{"compound": "monoclinic Ga2O3", "system": "Nb_Ga, 6-coordinate Ga site, mean Ga–O bond length 2.00 Å, spin-only moments 0 μB (charge +2) and 1 μB (charge +1)", "method": "HSE06", "remark": "the host also self-traps holes; such values missed their lab check", "emission width at 0 K (hole capture at charge +1) [eV]": 0.55}
{"compound": "AlN", "system": "P_Al, overall spin moment 1 μB when the defect charge is -1, 0 μB when it is -2", "method": "HSE06", "remark": "one charge is never the lowest (negative U); such values missed their lab check", "emission width at 0 K (hole capture at charge -2) [eV]": 0.55}
{"compound": "4H-CSi", "system": "(S_C–V_C) defect complex, first defect on the hexagonal (h) and second on the cubic (k) C site, net magnetic moment 0 μB when the charge is +2 and 1 μB when it is +1", "method": "r2SCAN", "remark": "such values missed their lab check", "emission width at 0 K (electron capture at charge +2) [eV]": 0.37, "emission width at 0 K (hole capture at charge +1) [eV]": 0.34}
{"compound": "diamond (C)", "system": "Sc_C, overall spin moment 0 μB when the defect charge is +1, 1 μB when it is 0", "method": "HISS", "remark": "the spin is unsure; may be a broken-symmetry spin state; such values missed their lab check", "emission width at 0 K (electron capture at charge +1) [eV]": 0.10, "emission width at 0 K (hole capture at charge 0) [eV]": 0.18}